1. monoclinic Ca₂AgO₃ (calcium silver oxide) in C2/m, #12: PBEsol formation energy -2.09 eV atom⁻¹
2. Pb2H2O2ClBr in P3m1: PBEsol strong-absorption onset (α = 10 μm⁻¹) 3.449 eV, reflectance (589 nm) 17.71 %, RI at 589 nm 2.453, absorption index k at 589 nm 0.000, RI at 193 nm 1.851, absorption index k at 193 nm 1.611
3. Ba2Ag2BiSb in P-6m2, 1 + 1 superlattice: PET-MAD-S 1.6 (machine-learned potential) volume 32.5 Å³/atom
4. monoclinic TaMoVCrC₂ in Pm, #6, 2/2 superlattice: OFR2 DOS within ~0.4 eV of EF 0.651 states/eV per atom
5. cubic intermetallic WRu₂In in Fm3̄m, #225: HSE12s volume 15.2 Å³/atom
6. ZnSnO₃ (zinc tin trioxide), nanosheet, two monolayers stacked with a 180° twist, oxygen above deeper-lying oxygen: HSE06+D3(BJ) calculated direct gap Eg,dir 0.279 eV
7. FePd5 in Cmmm: PBEsol+DMFT maximum long-time d-shell magnetic moment in the paramagnetic phase 3.074 μB, maximum equal-time d-shell moment 3.171 μB
8. trigonal GdInO₃ (gadolinium indate) in P3̄m1, #164, 2/2 superlattice: r²SCAN magnetic moment per atom 1.40 μB/atom
9. tetragonal intermetallic Ta₂W in P4/mmm, #123: r²SCAN formation energy -0.06 eV atom⁻¹
10. hexagonal Nb₂Ir₂SiGe in P6̄m2, #187: PET-OMat-S (machine-learned potential) bulk modulus B 230 GPa
11. orthorhombic intermetallic LaPdGa₂ in Cmcm, #63: BLYP DOS within ~0.4 eV of EF 0.677 states/eV per atom
12. orthorhombic TiSnS₄ (titanium tin sulfide) in P222₁, #17, 2/2 superlattice: PBEsol formation energy -0.67 eV atom⁻¹